Simulation summary

Q: What does r2SCAN give for a neutral La interstitial in Ca6LaTe8 (I4/mmm) (30-atom cell)?
A: The maximum host-atom displacement Δr$_{max}$ is 0.098 Å.

Q: What does PBEsol give for a (100)-oriented surface of stannite Cu$_2$CdGeSe$_4$ (I$\bar{4}$2m, no. 121) (11.5-Å-thick slab)?
A: The CBM depth below vacuum is 4.88 eV.

Q: What does PBEsol give for a (010)-oriented surface of GeSi$_5$ (P2$_1$/m, no. 11) (H-passivated thin film, t = 5.8 Å)?
A: The VBM depth below vacuum is 4.77 eV.

Task: estimate the rVV10 result for a (100)-oriented surface of Mg$_3$ZnO$_4$ (P4/nmm, no. 129) (4.5-Å-thick slab).
Answer: VBM depth below vacuum 4.28 eV

Q: What does HSE06 give for the (110) surface of Ta8Ru (I4/mmm) (20.7 Å film)?
A: The vacuum work function is 4.98 eV.

Q: What does r2SCAN give for Si$_{\mathrm{Ga}}$ in AuGa (Pnma, no. 62) (6.25% Si-doped)?
A: The length of lattice vector a is 6.114 Å, the lattice parameter b is 3.668 Å, the c-axis lattice parameter is 6.323 Å, the ⟨d⟩ from the doped site to its 8 NNs is 2.713 Å and the volume change per atom is -0.088 %.

Q: What does SevenNet-l3i5 (machine-learned potential) give for CoIrPt$_2$Si$_2$ (P$\bar{4}$m2, no. 115)?
A: The average volume per atom is 13.9 Å3/atom.

Q: What does HSE06 give for a (101)-oriented surface of scheelite-type YVO$_4$ (I4$_1$/a, no. 88) (4.6-Å-thick slab)?
A: The CBM depth below vacuum is 2.78 eV.

Task: estimate the r2SCAN result for a neutral N-on-P antisite (site 2 of 2) in In3N2P (R3) (24-atom cell).
Answer: average outward breathing displacement of the defect's nearest neighbours -0.261 Å and maximum host-atom displacement Δr$_{max}$ 0.357 Å

Task: estimate the r2SCAN result for a neutral Ca-on-Zr antisite in CaZrF6 (Cmme) (32-atom cell) (remark: doubtful: the cell's symmetry or starting geometry may have kept it from a lower structure).
Answer: calculated maximum gap around the Fermi energy 6.617 eV and calculated energy gap between occupied and unoccupied states 0.000 eV

Q: What does LDA give for Sr$_{\mathrm{In}}$ in beta-InSe (1 in every 16 substituted)?
A: The net μ$_{spin}$ per cell is 0.957 Bohr magnetons and the largest on-site spin moment is 0.094 Bohr magnetons.

Task: estimate the LDA result for Sn$_2$Ge$_2$Si$_9$C (Cm, no. 8) (remark: doubtful: it includes the strain energy of another functional's geometry).
Answer: mixing energy relative to Ge$_4$Si$_9$C and Sn$_4$Si$_9$C in the Cm structure 7.172 meV/atom

Q: What does PBEsol give for V$_{\mathrm{In}}$[0] (next to 4 Ca and 8 In) in Ca$_2$AgIn$_5$ (I4/mmm, no. 139) (supercell size: 32 atoms, reference: pure elements)?
A: The formation enthalpy is 0.98 eV.

Q: What does LDA give for V$_{\mathrm{O}}$[0] (2-fold site) in a sheet of CuSO$_4$ (cell size N$_{atoms}$ = 24) (remark: doubtful)?
A: The CBM depth below vacuum is 7.17 eV.

Q: What does PET-OMat-S (machine-learned potential) give for LiCNS (Pnma, no. 62)?
A: The average volume per atom is 15.6 Å3/atom.

Q: What does PBEsol give for V$_{\mathrm{Pr}}$[0] in PrCoGe (P4/nmm, no. 129) (cell size N$_{atoms}$ = 24) (remark: doubtful)?
A: The average outward breathing displacement of the defect's nearest neighbours is -0.037 Å and the maximum host-atom displacement Δr$_{max}$ is 0.074 Å.